First-principles data

With r²SCAN+rVV10, we obtain for Ba2InTiSe5 [Cmc2_1] a field gradient Vzz (In) of 9.67 ×10²¹ V/m², a field gradient's asymmetry (In) of 0.79, a quadrupole coupling size (In) of 181 MHz, a highest NQR line (In) of 28.5 MHz, a field gradient Vzz (Ti) of 6.30 ×10²¹ V/m² and a field gradient's asymmetry (Ti) of 0.08.

With r²SCAN, we obtain for Rh2NbIn [P4/mmm] a bulk modulus of 196 GPa.

With r²SCAN with spin–orbit coupling, we obtain for ZnScInS4 [Imma] a valence spin splitting of 0.00 meV, a valence spin splitting coefficient α of 0.00 eV Å, a conduction spin splitting of 0.00 meV and a conduction spin splitting coefficient α of 0.00 eV Å.

With r²SCAN, we obtain for HfFeCoSn [F-43m] a plasma frequency of 3.49 eV, a rms Fermi velocity of 4.78 ×10⁵ m/s and a resistivity times mean free path of 20.3 ×10⁻¹⁶ Ω m².

Calculations on Tl2CuI2F2 [P-1] with r²SCAN+U+rVV10 yield a field gradient Vzz (Tl) of 4.89 ×10²¹ V/m², a field gradient's asymmetry (Tl) of 0.94, a field gradient Vzz (Cu) of -11.2 ×10²¹ V/m², a field gradient's asymmetry (Cu) of 0.67, a quadrupole coupling size (Cu) of 59.5 MHz and a highest NQR line (Cu) of 31.9 MHz.

With r²SCAN+U shifted to the HSE06 gap, we obtain for Cs2TlV3F12 [P-1] an onset of direct absorption at 1 per μm of 3.28 eV, a computed onset above band gap of 0.04 eV, an onset of direct absorption at 10 per μm of 3.44 eV, a direct absorption at 589 nm of 0.00 per μm and an efficiency of an ideal solar cell 0.5 μm thick by direct absorption of 1.8 %.

With r²SCAN+rVV10, we obtain for Mg(ClO2)2·6H2O [P4_2/nmc] a hole mass (in the ab plane) of 27 m_e.

With r²SCAN, we obtain for NbIn2 [P4/mmm] a mean Bader basin volume (Nb) of 18.5 Å³ and a mean Bader basin volume (In) of 23.2 Å³.